Calculated properties

We ran HSE06 on r²SCAN+rVV10 geometries on a free-standing (010) film of 6 cation layers cut from polar orthorhombic (Pca21) ZrO2 (polar axis c, with 3 H2O taken up on each face per 27 Å² cell) (remark: not checked against measurements; some molecules are loosely bound and turn easily; sensitive to the arrangement of H) and found that its magnitude of the vacuum-level offset between the two faces is 0.01 eV and its IE shift vs. bare film (from bulk E_v, avg. of both faces) is -1.24 eV.
We ran r²SCAN+rVV10 on an unsupported (-111) nanosheet comprising 5 cationic layers of m-HfO2 (P21/c) (with 1 HCl taken up on each face per 44 Å² cell) (remark: not checked against measurements; sensitive to the arrangement of H) and found that its magnitude of the vacuum-level offset between the two faces is 0.00 eV and its IE shift vs. bare film (from bulk E_v, avg. of both faces) is 0.11 eV.
We ran PBEsol on r²SCAN+rVV10 geometries on a substrate-free ultrathin film of anatase-type TiO2 (parent space group I41/amd, (001) orientation, 6 cation layers) (2×2 cell, with 6 HF taken up on each face per 57 Å² cell) (remark: not checked against measurements; some molecules are loosely bound and turn easily; sensitive to the arrangement of H) and found that its magnitude of the vacuum-level offset between the two faces is 0.00 eV.
We ran r²SCAN+rVV10 on a free-standing (100) film of 6 cation layers cut from monoclinic (P21/c) Hf0.5Zr0.5O2 (Hf and Zr in alternate planes, with 3 H2O taken up on each face per 27 Å² cell) (remark: not checked against measurements; some molecules are loosely bound and turn easily; sensitive to the arrangement of H) and found that its magnitude of the vacuum-level offset between the two faces is 0.02 eV and its IE shift vs. bare film (from bulk E_v, avg. of both faces) is -1.31 eV.
We ran PBEsol on r²SCAN+rVV10 geometries on a free-standing α-Ga2O3(11-20) slab (corundum, R-3c) with 6 cation layers (indexed on a 5.0 × 5.0 × 13.4 Å cell, with 2 HF taken up on each face per 39 Å² cell) (remark: not checked against measurements; sensitive to the arrangement of H) and found that its magnitude of the vacuum-level offset between the two faces is 0.00 eV.
When a free-standing α-Al2O3(01-12) slab (corundum, R-3c) with 8 cation layers (indexed on a 4.8 × 4.8 × 13.0 Å cell, with 1 HCl taken up on each face per 24 Å² cell) is calculated with LDA on r²SCAN+rVV10 geometries (remark: not checked against measurements; sensitive to the arrangement of H), the magnitude of the vacuum-level offset between the two faces is 0.00 eV.